Simulation summary

Task: estimate the PBEsol result for SrCa3Au2O4Cl2 [Pm].
Answer: formation energy -2.2 eV per atom

Task: estimate the optB86b-vdW result for NbRhPt$_3$ [Cmcm] (remark: doubtful: it includes the strain energy of another functional's geometry).
Answer: formation energy -0.6 eV per atom

Q: What does HSE06 give for Cu$_2$AlBS$_4$ [I$\bar{4}$]?
A: The formation energy is -0.7 eV per atom.

Q: What does r2SCAN+D3(BJ)-ATM give for CuP$_4$ [P2$_1$/c]?
A: The formation energy is -0.1 eV per atom.

Task: estimate the r2SCAN result for RbUAuTe$_3$ [Cmcm] (remark: doubtful: it includes the strain energy of another functional's geometry).
Answer: formation energy -1.0 eV per atom

Task: estimate the PBEsol result for Sc3InS6 [R3].
Answer: formation energy -1.6 eV per atom

Q: What does HSE06 give for Ir$_3$Sn$_4$ [R$\bar{3}$m] (remark: doubtful: it includes the strain energy of another functional's geometry)?
A: The formation energy is -0.3 eV per atom.

Q: What does r2SCAN+rVV10 give for Hf$_4$NbN$_4$ [I4/m] (remark: doubtful: it includes the strain energy of another functional's geometry)?
A: The formation energy is -1.7 eV per atom.

Q: What does HSE06 give for MgHg$_2$Se$_3$ [Cm]?
A: The formation energy is -0.7 eV per atom.

Q: What does HSE06 give for CsMgI$_3$ [P6$_3$/mmc]?
A: The formation energy is -1.5 eV per atom.

When Mo2C (β, hexagonal, P63/mmc) is measured, the formation enthalpy is -46 kJ/mol (298 K).
Q: What does SevenNet-l3i5 (machine-learned potential) give for Mo$_2$C [I4/mcm]?
A: The formation energy is 0.1 eV per atom.

Task: estimate the r2SCAN result for TaNbWMo$_3$ [P2$_1$/m].
Answer: formation energy -0.1 eV per atom

Q: What does r2SCAN+D3(BJ)-ATM give for Y$_3$CuZn$_2$ [P4/mmm]?
A: The formation energy is -0.3 eV per atom.

Task: estimate the HSE06+D3(BJ) result for a nanosheet of HfZrVS$_6$ [P312] (1-layer-thick film) (remark: doubtful: it includes the strain energy of another functional's geometry).
Answer: formation energy -1.4 eV per atom

Task: estimate the mBEEF result for La$_2$Pd$_4$As$_3$Te [P$\bar{4}$m2] (remark: doubtful: it includes the strain energy of another functional's geometry).
Answer: formation energy -1.0 eV per atom

Q: What does PBEsol give for InAlPSb [P3m1]?
A: The formation energy is -0.1 eV per atom.

Q: What does PET-OMAD-S (machine-learned potential) give for Y3ZnAg2 [P-3m1]?
A: The formation energy is -0.4 eV per atom.

Q: What does LDA give for Ti$_4$SiCN [Cmc2$_1$]?
A: The formation energy is -1.3 eV per atom.

Task: estimate the TM result for Zr5GaCd2 [I4/mcm] (remark: doubtful: it includes the strain energy of another functional's geometry).
Answer: formation energy -0.2 eV per atom

In experiments on VCl3 (R-3), the formation enthalpy is -143 kcal/mol (298 K).
Task: estimate the rVV10 result for VCl3 [P-31m].
Answer: formation energy -1.5 eV per atom

Task: estimate the r2SCAN+D3(BJ)+SOC result for a nanosheet of HfZrS$_4$ [C2/c] (1-layer-thick film) (remark: doubtful: it includes the strain energy of another functional's geometry).
Answer: formation energy -1.8 eV per atom

Q: What does r2SCAN+rVV10 give for a nanosheet of AlB$_2$N$_3$ [P6$_3$/mcm] (1-layer-thick film)?
A: The formation energy is -1.1 eV per atom.

Task: estimate the PBEsol result for Sc3CoAl3Sn2 [P-62m].
Answer: formation energy -0.6 eV per atom

Q: What does WC give for Y$_3$MnAl$_3$SiGe [P$\bar{6}$] (remark: doubtful: it includes the strain energy of another functional's geometry)?
A: The formation energy is -0.7 eV per atom.

Task: estimate the PET-OMAD-S (machine-learned potential) result for Al5AsTe3Se [Imm2].
Answer: formation energy -0.3 eV per atom

Q: What does WC give for Co$_{10}$CuNi [Cm] (remark: doubtful: it includes the strain energy of another functional's geometry)?
A: The formation energy is 0.0 eV per atom.

Task: estimate the PBEsol result for Pd$_8$InSn$_2$ [Immm].
Answer: formation energy -0.5 eV per atom

Q: What does LAK give for Al4B2N2AsP3 [P1] (remark: doubtful: it includes the strain energy of another functional's geometry)?
A: The formation energy is -0.6 eV per atom.

Q: What does MACE-MPA-0 (machine-learned potential) give for Ti$_2$Co$_5$Cu [I4/mmm]?
A: The formation energy is -0.2 eV per atom.

Q: What does vdW-DF3-opt1 give for Au6CuAgSn6 [R3] (remark: doubtful: it includes the strain energy of another functional's geometry)?
A: The formation energy is -0.1 eV per atom.

Q: What does r2SCAN+rVV10 give for MoNi$_2$Zn [P4/mmm]?
A: The formation energy is -0.1 eV per atom.

Q: What does r2SCAN give for Ag$_8$In$_2$Sn [C2/m]?
A: The formation energy is 0.0 eV per atom.